Relaxed structures from a DFT study of the solute Cu on the (111) surface of Rh (Fm-3m); unreconstructed, with the B step (close-packed, with a triangular microfacet), on the vicinal (332) surface with terraces 12.3 Å wide, one Cu per 8.0 Å of step

They can include metastable forms, forms that only their symmetry keeps from distorting, and reference structures, such as a clean host or a free molecule. Many lattices were held, and may come from another functional.

A slab (1 Cu and 80 Rh atoms), relaxed in PBEsol with the first 39 atoms held:
81
Lattice="8.0059 0 0 0 12.5169 0 0 0 24.5" pbc="T T F"
Rh 1.334 7.965 5.52
Rh 4.003 7.965 5.52
Rh 6.672 7.965 5.52
Rh 0 10.241 5.922
Rh 2.669 10.241 5.922
Rh 5.337 10.241 5.922
Rh 1.334 0 6.325
Rh 4.003 0 6.325
Rh 6.672 0 6.325
Rh 0 2.276 6.727
Rh 2.669 2.276 6.727
Rh 5.337 2.276 6.727
Rh 1.334 4.552 7.129
Rh 4.003 4.552 7.129
Rh 6.672 4.552 7.129
Rh 0 6.827 7.532
Rh 2.669 6.827 7.532
Rh 5.337 6.827 7.532
Rh 1.334 9.103 7.934
Rh 4.003 9.103 7.934
Rh 6.672 9.103 7.934
Rh 0 11.379 8.336
Rh 2.669 11.379 8.336
Rh 5.337 11.379 8.336
Rh 1.334 1.138 8.738
Rh 4.003 1.138 8.738
Rh 6.672 1.138 8.738
Rh 0 3.414 9.141
Rh 2.669 3.414 9.141
Rh 5.337 3.414 9.141
Rh 1.334 5.69 9.543
Rh 4.003 5.69 9.543
Rh 6.672 5.69 9.543
Rh 0 7.965 9.945
Rh 2.669 7.965 9.945
Rh 5.337 7.965 9.945
Rh 1.334 10.241 10.348
Rh 4.003 10.241 10.348
Rh 6.672 10.241 10.348
Rh 0 12.512 10.734
Rh 2.67 12.514 10.729
Rh 5.335 12.514 10.729
Rh 1.336 2.27 11.145
Rh 6.67 2.27 11.145
Rh 4.003 2.272 11.152
Rh 2.667 4.527 11.548
Rh 5.339 4.527 11.548
Rh 0 4.531 11.556
Rh 1.334 6.792 11.956
Rh 4.003 6.79 11.957
Rh 6.672 6.792 11.956
Rh 0 9.091 12.342
Rh 2.667 9.088 12.346
Rh 5.339 9.088 12.346
Rh 1.323 11.356 12.747
Rh 4.003 11.372 12.741
Rh 6.683 11.356 12.747
Rh 0 1.106 13.123
Rh 2.67 1.11 13.123
Rh 5.336 1.11 13.123
Rh 1.335 3.4 13.537
Rh 4.003 3.42 13.539
Rh 6.671 3.4 13.537
Rh 0 5.73 14.013
Rh 2.662 5.722 14.008
Rh 5.344 5.722 14.008
Rh 1.337 7.979 14.322
Rh 4.003 7.97 14.335
Rh 6.669 7.979 14.322
Rh 2.682 10.234 14.703
Rh 5.324 10.234 14.703
Cu 0 10.228 14.762
Rh 1.334 0.003 15.103
Rh 4.003 0 15.107
Rh 6.672 0.003 15.103
Rh 0 2.238 15.501
Rh 2.663 2.239 15.498
Rh 5.343 2.239 15.498
Rh 4.003 4.445 15.862
Rh 1.334 4.456 15.856
Rh 6.672 4.456 15.856

A slab (1 Cu and 80 Rh atoms), relaxed in PBEsol with the first 39 atoms held:
81
Lattice="8.0059 0 0 0 12.5169 0 0 0 24.5" pbc="T T F"
Rh 1.334 7.965 5.52
Rh 4.003 7.965 5.52
Rh 6.672 7.965 5.52
Rh 0 10.241 5.922
Rh 2.669 10.241 5.922
Rh 5.337 10.241 5.922
Rh 1.334 0 6.325
Rh 4.003 0 6.325
Rh 6.672 0 6.325
Rh 0 2.276 6.727
Rh 2.669 2.276 6.727
Rh 5.337 2.276 6.727
Rh 1.334 4.552 7.129
Rh 4.003 4.552 7.129
Rh 6.672 4.552 7.129
Rh 0 6.827 7.532
Rh 2.669 6.827 7.532
Rh 5.337 6.827 7.532
Rh 1.334 9.103 7.934
Rh 4.003 9.103 7.934
Rh 6.672 9.103 7.934
Rh 0 11.379 8.336
Rh 2.669 11.379 8.336
Rh 5.337 11.379 8.336
Rh 1.334 1.138 8.738
Rh 4.003 1.138 8.738
Rh 6.672 1.138 8.738
Rh 0 3.414 9.141
Rh 2.669 3.414 9.141
Rh 5.337 3.414 9.141
Rh 1.334 5.69 9.543
Rh 4.003 5.69 9.543
Rh 6.672 5.69 9.543
Rh 0 7.965 9.945
Rh 2.669 7.965 9.945
Rh 5.337 7.965 9.945
Rh 1.334 10.241 10.348
Rh 4.003 10.241 10.348
Rh 6.672 10.241 10.348
Rh 0 12.512 10.733
Rh 2.669 12.51 10.733
Rh 5.337 12.51 10.733
Rh 1.333 2.27 11.143
Rh 4.003 2.271 11.145
Rh 6.672 2.27 11.143
Rh 0 4.53 11.559
Rh 2.665 4.533 11.555
Rh 5.341 4.533 11.555
Rh 1.336 6.79 11.96
Rh 4.003 6.793 11.955
Rh 6.669 6.79 11.96
Rh 0 9.074 12.346
Rh 2.673 9.082 12.344
Rh 5.333 9.082 12.344
Rh 1.335 11.361 12.745
Rh 4.003 11.376 12.748
Rh 6.671 11.361 12.745
Rh 0 1.105 13.121
Rh 2.668 1.118 13.127
Rh 5.338 1.118 13.127
Rh 1.33 3.405 13.532
Rh 4.003 3.398 13.546
Rh 6.676 3.405 13.532
Cu 0 5.742 13.999
Rh 2.68 5.715 14.01
Rh 5.325 5.715 14.01
Rh 1.334 7.986 14.33
Rh 4.003 7.968 14.327
Rh 6.672 7.986 14.33
Rh 0 10.233 14.716
Rh 2.661 10.23 14.712
Rh 5.345 10.23 14.712
Rh 1.339 0.002 15.111
Rh 6.667 0.002 15.111
Rh 4.003 12.502 15.107
Rh 0 2.238 15.487
Rh 2.66 2.248 15.505
Rh 5.346 2.248 15.505
Rh 1.313 4.459 15.833
Rh 6.692 4.459 15.833
Rh 4.003 4.463 15.862

A slab (1 Cu and 80 Rh atoms), relaxed in PBEsol with the first 39 atoms held:
81
Lattice="8.0059 0 0 0 12.5169 0 0 0 24.5" pbc="T T F"
Rh 1.334 7.965 5.52
Rh 4.003 7.965 5.52
Rh 6.672 7.965 5.52
Rh 0 10.241 5.922
Rh 2.669 10.241 5.922
Rh 5.337 10.241 5.922
Rh 1.334 0 6.325
Rh 4.003 0 6.325
Rh 6.672 0 6.325
Rh 0 2.276 6.727
Rh 2.669 2.276 6.727
Rh 5.337 2.276 6.727
Rh 1.334 4.552 7.129
Rh 4.003 4.552 7.129
Rh 6.672 4.552 7.129
Rh 0 6.827 7.532
Rh 2.669 6.827 7.532
Rh 5.337 6.827 7.532
Rh 1.334 9.103 7.934
Rh 4.003 9.103 7.934
Rh 6.672 9.103 7.934
Rh 0 11.379 8.336
Rh 2.669 11.379 8.336
Rh 5.337 11.379 8.336
Rh 1.334 1.138 8.738
Rh 4.003 1.138 8.738
Rh 6.672 1.138 8.738
Rh 0 3.414 9.141
Rh 2.669 3.414 9.141
Rh 5.337 3.414 9.141
Rh 1.334 5.69 9.543
Rh 4.003 5.69 9.543
Rh 6.672 5.69 9.543
Rh 0 7.965 9.945
Rh 2.669 7.965 9.945
Rh 5.337 7.965 9.945
Rh 1.334 10.241 10.348
Rh 4.003 10.241 10.348
Rh 6.672 10.241 10.348
Rh 2.671 12.508 10.736
Rh 5.337 12.511 10.735
Rh 8.004 12.508 10.736
Rh 1.334 2.266 11.134
Rh 4.002 2.269 11.146
Rh 6.672 2.269 11.146
Rh 2.669 4.528 11.552
Rh 5.337 4.531 11.553
Rh 8.005 4.528 11.552
Rh 1.334 6.791 11.957
Rh 4.004 6.791 11.958
Rh 6.67 6.791 11.958
Rh -0.001 9.082 12.346
Rh 2.669 9.082 12.346
Rh 5.337 9.082 12.349
Rh 4.003 11.36 12.745
Rh 6.672 11.36 12.745
Rh 1.334 11.364 12.753
Rh 0.002 1.114 13.127
Rh 2.667 1.114 13.127
Rh 5.337 1.109 13.123
Rh 1.334 3.403 13.528
Rh 3.997 3.403 13.538
Rh 6.678 3.403 13.538
Rh 0.008 5.709 14.003
Rh 2.661 5.709 14.003
Rh 5.337 5.727 14.012
Rh 1.334 7.969 14.325
Rh 4.004 7.977 14.333
Rh 6.67 7.977 14.333
Rh 0 10.232 14.715
Rh 2.669 10.232 14.715
Rh 5.337 10.254 14.715
Rh 1.334 0.011 15.113
Rh 4 0.003 15.111
Rh 6.675 0.003 15.111
Rh 0.001 2.247 15.498
Rh 2.667 2.247 15.498
Rh 5.337 2.237 15.502
Rh 4.022 4.45 15.85
Rh 6.653 4.45 15.85
Cu 1.334 4.465 15.855

A slab (1 Cu and 81 Rh atoms), relaxed in PBEsol with the first 39 atoms held:
82
Lattice="8.0059 0 0 0 12.5169 0 0 0 24.5" pbc="T T F"
Rh 1.334 7.965 5.52
Rh 4.003 7.965 5.52
Rh 6.672 7.965 5.52
Rh 0 10.241 5.922
Rh 2.669 10.241 5.922
Rh 5.337 10.241 5.922
Rh 1.334 0 6.325
Rh 4.003 0 6.325
Rh 6.672 0 6.325
Rh 0 2.276 6.727
Rh 2.669 2.276 6.727
Rh 5.337 2.276 6.727
Rh 1.334 4.552 7.129
Rh 4.003 4.552 7.129
Rh 6.672 4.552 7.129
Rh 0 6.827 7.532
Rh 2.669 6.827 7.532
Rh 5.337 6.827 7.532
Rh 1.334 9.103 7.934
Rh 4.003 9.103 7.934
Rh 6.672 9.103 7.934
Rh 0 11.379 8.336
Rh 2.669 11.379 8.336
Rh 5.337 11.379 8.336
Rh 1.334 1.138 8.738
Rh 4.003 1.138 8.738
Rh 6.672 1.138 8.738
Rh 0 3.414 9.141
Rh 2.669 3.414 9.141
Rh 5.337 3.414 9.141
Rh 1.334 5.69 9.543
Rh 4.003 5.69 9.543
Rh 6.672 5.69 9.543
Rh 0 7.965 9.945
Rh 2.669 7.965 9.945
Rh 5.337 7.965 9.945
Rh 1.334 10.241 10.348
Rh 4.003 10.241 10.348
Rh 6.672 10.241 10.348
Rh -0.001 12.509 10.736
Rh 2.669 12.507 10.736
Rh 5.338 12.509 10.736
Rh 1.334 2.267 11.144
Rh 4.003 2.267 11.144
Rh 6.672 2.269 11.147
Rh 2.669 4.529 11.555
Rh 5.339 4.53 11.556
Rh 8.005 4.53 11.556
Rh 1.33 6.797 11.954
Rh 4.007 6.797 11.954
Rh 6.672 6.793 11.956
Rh 0.002 9.083 12.347
Rh 5.336 9.083 12.347
Rh 2.669 9.082 12.354
Rh 1.337 11.363 12.755
Rh 4 11.363 12.755
Rh 6.672 11.357 12.754
Rh 2.669 1.113 13.128
Rh 5.339 1.111 13.131
Rh 8.004 1.111 13.131
Rh 1.33 3.394 13.538
Rh 4.007 3.394 13.538
Rh 6.672 3.399 13.541
Rh 2.669 5.675 13.926
Rh 5.345 5.72 14.008
Rh 7.998 5.72 14.008
Rh 6.672 7.975 14.33
Rh 1.328 7.979 14.359
Rh 4.01 7.979 14.359
Rh 0.002 10.237 14.717
Rh 2.669 10.235 14.733
Rh 5.336 10.237 14.717
Rh 1.335 0.012 15.117
Rh 4.002 0.012 15.117
Rh 6.672 12.507 15.117
Rh 2.669 2.262 15.509
Rh 5.339 2.254 15.506
Rh 8.005 2.254 15.506
Rh 1.332 4.488 15.876
Rh 4.005 4.488 15.876
Rh 6.672 4.465 15.863
Cu 2.669 6.707 16.154

A slab (1 Cu and 81 Rh atoms), relaxed in PBEsol with the first 39 atoms held:
82
Lattice="8.0059 0 0 0 12.5169 0 0 0 24.5" pbc="T T F"
Rh 1.334 7.965 5.52
Rh 4.003 7.965 5.52
Rh 6.672 7.965 5.52
Rh 0 10.241 5.922
Rh 2.669 10.241 5.922
Rh 5.337 10.241 5.922
Rh 1.334 0 6.325
Rh 4.003 0 6.325
Rh 6.672 0 6.325
Rh 0 2.276 6.727
Rh 2.669 2.276 6.727
Rh 5.337 2.276 6.727
Rh 1.334 4.552 7.129
Rh 4.003 4.552 7.129
Rh 6.672 4.552 7.129
Rh 0 6.827 7.532
Rh 2.669 6.827 7.532
Rh 5.337 6.827 7.532
Rh 1.334 9.103 7.934
Rh 4.003 9.103 7.934
Rh 6.672 9.103 7.934
Rh 0 11.379 8.336
Rh 2.669 11.379 8.336
Rh 5.337 11.379 8.336
Rh 1.334 1.138 8.738
Rh 4.003 1.138 8.738
Rh 6.672 1.138 8.738
Rh 0 3.414 9.141
Rh 2.669 3.414 9.141
Rh 5.337 3.414 9.141
Rh 1.334 5.69 9.543
Rh 4.003 5.69 9.543
Rh 6.672 5.69 9.543
Rh 0 7.965 9.945
Rh 2.669 7.965 9.945
Rh 5.337 7.965 9.945
Rh 1.334 10.241 10.348
Rh 4.003 10.241 10.348
Rh 6.672 10.241 10.348
Rh 2.671 12.511 10.735
Rh 5.337 12.515 10.728
Rh 8.004 12.511 10.735
Rh 1.334 2.268 11.148
Rh 4.006 2.272 11.145
Rh 6.668 2.272 11.145
Rh 0.001 4.528 11.553
Rh 2.667 4.528 11.553
Rh 5.337 4.527 11.552
Rh 1.334 6.794 11.963
Rh 4.004 6.788 11.958
Rh 6.671 6.788 11.958
Rh 0 9.084 12.345
Rh 2.669 9.084 12.345
Rh 5.337 9.081 12.344
Rh 4.004 11.361 12.749
Rh 6.671 11.361 12.749
Rh 1.334 11.359 12.76
Rh 0.001 1.109 13.127
Rh 2.667 1.109 13.127
Rh 5.337 1.104 13.135
Rh 1.334 3.4 13.539
Rh 4.004 3.399 13.538
Rh 6.671 3.399 13.538
Rh 0 5.714 14.011
Rh 2.669 5.714 14.011
Rh 5.337 5.716 14.008
Rh 1.334 7.97 14.331
Rh 4.001 7.959 14.326
Rh 6.674 7.959 14.326
Rh 2.711 10.211 14.72
Rh 5.337 10.232 14.715
Rh 7.963 10.211 14.72
Rh 1.334 0.04 15.13
Rh 4 0.002 15.12
Rh 6.674 0.002 15.12
Rh 5.337 2.25 15.506
Rh 2.675 2.25 15.503
Rh 8 2.25 15.503
Rh 1.334 4.464 15.86
Rh 4.003 4.461 15.862
Rh 6.672 4.461 15.862
Cu 1.334 10.664 16.715

A slab (1 Cu and 81 Rh atoms), relaxed in PBEsol with the first 39 atoms held:
82
Lattice="8.0059 0 0 0 12.5169 0 0 0 24.5" pbc="T T F"
Rh 1.334 7.965 5.52
Rh 4.003 7.965 5.52
Rh 6.672 7.965 5.52
Rh 0 10.241 5.922
Rh 2.669 10.241 5.922
Rh 5.337 10.241 5.922
Rh 1.334 0 6.325
Rh 4.003 0 6.325
Rh 6.672 0 6.325
Rh 0 2.276 6.727
Rh 2.669 2.276 6.727
Rh 5.337 2.276 6.727
Rh 1.334 4.552 7.129
Rh 4.003 4.552 7.129
Rh 6.672 4.552 7.129
Rh 0 6.827 7.532
Rh 2.669 6.827 7.532
Rh 5.337 6.827 7.532
Rh 1.334 9.103 7.934
Rh 4.003 9.103 7.934
Rh 6.672 9.103 7.934
Rh 0 11.379 8.336
Rh 2.669 11.379 8.336
Rh 5.337 11.379 8.336
Rh 1.334 1.138 8.738
Rh 4.003 1.138 8.738
Rh 6.672 1.138 8.738
Rh 0 3.414 9.141
Rh 2.669 3.414 9.141
Rh 5.337 3.414 9.141
Rh 1.334 5.69 9.543
Rh 4.003 5.69 9.543
Rh 6.672 5.69 9.543
Rh 0 7.965 9.945
Rh 2.669 7.965 9.945
Rh 5.337 7.965 9.945
Rh 1.334 10.241 10.348
Rh 4.003 10.241 10.348
Rh 6.672 10.241 10.348
Rh 0 12.51 10.737
Rh 2.671 12.511 10.737
Rh 5.334 12.511 10.737
Rh 1.338 2.27 11.148
Rh 4.003 2.279 11.135
Rh 6.668 2.27 11.148
Rh 0 4.527 11.554
Rh 2.667 4.528 11.554
Rh 5.339 4.528 11.554
Rh 1.335 6.79 11.958
Rh 4.003 6.789 11.957
Rh 6.67 6.79 11.958
Rh 0 9.084 12.347
Rh 2.669 9.085 12.348
Rh 5.337 9.085 12.348
Rh 1.335 11.361 12.753
Rh 4.003 11.355 12.759
Rh 6.671 11.361 12.753
Rh 0 1.106 13.129
Rh 2.668 1.108 13.13
Rh 5.338 1.108 13.13
Rh 1.33 3.397 13.543
Rh 4.003 3.397 13.536
Rh 6.676 3.397 13.543
Rh 0 5.715 14.009
Rh 2.668 5.715 14.011
Rh 5.337 5.715 14.011
Rh 1.339 7.964 14.327
Rh 4.003 7.965 14.327
Rh 6.667 7.964 14.327
Rh 0 10.187 14.718
Rh 2.663 10.226 14.728
Rh 5.342 10.226 14.728
Rh 1.373 0.017 15.125
Rh 4.003 0.005 15.116
Rh 6.633 0.017 15.125
Rh 0 2.24 15.517
Rh 2.669 2.255 15.503
Rh 5.337 2.255 15.503
Rh 1.332 4.463 15.861
Rh 4.003 4.463 15.863
Rh 6.674 4.463 15.861
Cu 0 11.439 16.852
